DFT results

Within r2SCAN, rhombohedral Cr₂S₃ is found to have an average partial charge on chromium by Bader partitioning of 1.41 e and an average partial charge on sulfur by Bader partitioning of -0.94 e. Within r2SCAN, fluorite-type CoSi2 [Fm-3m] is found to have an average partial charge on cobalt by Bader partitioning of -1.13 e and an average partial charge on silicon by Bader partitioning of 0.57 e. Mg₂Rh₃Ge₂ (magnesium rhodium germanide) [R3m] was studied in r2SCAN, where its average partial charge on magnesium by Bader partitioning equals 1.61 e, its average partial charge on rhodium by Bader partitioning equals -1.04 e and its average partial charge on germanium by Bader partitioning equals -0.05 e. SrMgF₄ (strontium magnesium fluoride) [P2₁/c] was studied in r2SCAN, where its average partial charge on strontium by Bader partitioning equals 1.73 e, its average partial charge on magnesium by Bader partitioning equals 1.79 e and its average partial charge on fluorine by Bader partitioning equals -0.88 e. LaIrSi₃ (lanthanum iridium silicide) [I4mm] was studied in r2SCAN, where its average partial charge on lanthanum by Bader partitioning equals 1.57 e, its average partial charge on iridium by Bader partitioning equals -2.14 e and its average partial charge on silicon by Bader partitioning equals 0.19 e. Within r2SCAN, Ba₂Ca₂Ni₃C₅ (barium calcium nickel carbide) [C2/m] is found to have an average partial charge on barium by Bader partitioning of 1.32 e, an average partial charge on calcium by Bader partitioning of 1.43 e, an average partial charge on nickel by Bader partitioning of -0.18 e and an average partial charge on carbon by Bader partitioning of -1.00 e. Within r2SCAN, GdPaMn4Si4 [P4/mmm] is found to have an average partial charge on gadolinium by Bader partitioning of 1.54 e, an average partial charge on protactinium by Bader partitioning of 1.55 e, an average partial charge on manganese by Bader partitioning of 0.29 e and an average partial charge on silicon by Bader partitioning of -1.07 e. Within r2SCAN+rVV10, BiAsN [C2/m] is found to have an average partial charge on bismuth by Bader partitioning of 0.66 e, an average partial charge on arsenic by Bader partitioning of -0.64 e and an average partial charge on nitrogen by Bader partitioning of -0.03 e. Within r2SCAN, Ca₂PtGe₃ (calcium platinum germanide) [Cm] is found to have an average partial charge on calcium by Bader partitioning of 1.37 e, an average partial charge on platinum by Bader partitioning of -1.41 e and an average partial charge on germanium by Bader partitioning of -0.44 e. K₂US₃ (potassium uranium sulfide) [C2/m] was studied in r2SCAN+rVV10, where its average partial charge on potassium by Bader partitioning equals 0.80 e, its average partial charge on uranium by Bader partitioning equals 2.11 e and its average partial charge on sulfur by Bader partitioning equals -1.24 e. Within r2SCAN, intermetallic Pt₃Au₂In₈ [Cmmm] is found to have an average partial charge on platinum by Bader partitioning of -1.11 e, an average partial charge on gold by Bader partitioning of -1.05 e and an average partial charge on indium by Bader partitioning of 0.68 e. K₃Ca₂WO₆ (potassium calcium tungsten oxide) [C2/m] was studied in r2SCAN+U, where its average partial charge on potassium by Bader partitioning equals 0.81 e, its average partial charge on calcium by Bader partitioning equals 1.55 e, its average partial charge on tungsten by Bader partitioning equals 2.79 e and its average partial charge on oxygen by Bader partitioning equals -1.39 e. intermetallic BaCa₂LaRh [P4/mmm] was studied in r2SCAN, where its average partial charge on barium by Bader partitioning equals 0.58 e, its average partial charge on calcium by Bader partitioning equals 1.10 e, its average partial charge on lanthanum by Bader partitioning equals 0.51 e and its average partial charge on rhodium by Bader partitioning equals -3.01 e. intermetallic Zr₂Cu₄GaAl [P3̄m1] was studied in r2SCAN, where its average partial charge on zirconium by Bader partitioning equals 1.57 e, its average partial charge on copper by Bader partitioning equals -1.04 e, its average partial charge on gallium by Bader partitioning equals -0.22 e and its average partial charge on aluminum by Bader partitioning equals 1.22 e. NaFe₂O₃ (sodium iron oxide) [P2₁/m] was studied in r2SCAN+U, where its average partial charge on sodium by Bader partitioning equals 0.86 e, its average partial charge on iron by Bader partitioning equals 1.64 e and its average partial charge on oxygen by Bader partitioning equals -1.38 e. intermetallic Sc₅PdAl₄ [P4/mmm] was studied in r2SCAN, where its average partial charge on scandium by Bader partitioning equals 1.36 e, its average partial charge on palladium by Bader partitioning equals -1.76 e and its average partial charge on aluminum by Bader partitioning equals -1.26 e.